Crystal	Symmetry	Case	Functional	Remark	me* [m_e]
GaAl2As3	Imm2	at 1.5 GPa	GLLB-SC	doubtful	0.33
ordered Hf0.5Ti0.5O2	Pc	-	DFT (r2SCAN)	-	1.94
ordered GaP0.125As0.875	Cm	-	SCAN	-	0.03
Sb2SSeI2	-	2D sheet	PBE+D3(BJ)	-	0.47
W2Se3Te	P3m1	-1% biaxial strain in the (0001) plane	PBE+D3(BJ)	-	0.41
ordered CdSe0.5S0.25Te0.25	Pmm2	+3% uniaxial strain along [100]	DFT (r2SCAN)	-	0.10
SnZn5S6	P3m1	-	DFT (PBE)	-	0.77
lithium scandate	Pnma	-	DFT (PBEsol)	-	1.29
Pb2HfSnO6	Pmm2	-	DFT (PBE)	-	0.43
CsSbP2O8	P-3	-1.6% uniaxial strain along [0001]	DFT (PBEsol)	-	1.04
AgGaSeS	I212121	-1% biaxial strain in the (001) plane	DFT (LDA)	-	0.07
ordered Ge0.5Sn0.5SSe	-	2D sheet, +2.4% uniaxial strain along a shortest lattice vector	GLLB-SC	-	0.38
GeSi2O6	C222	+1.6% biaxial strain in the (010) plane	PBE+D3(BJ)	-	0.54
monoclinic HfO2	P21/c	-	vdW-DF-cx	-	1.41
In5Cl9	R-3c	+2.4% biaxial strain in the (0001) plane, other dimensions held	DFT (PBEsol)	-	0.63
HfSi3O8	P3m1	-	DFT (LDA)	-	0.68